First-principles data

Crystal  Space group  System  Method  Theoretical minimum direct energy gap [eV]
tetragonal Ca₂Sc₂O₅  #123  -  LDA  2.223
trigonal PbGeSeO₆  #149  -0.75% [0001] uniaxial strain  N12  2.189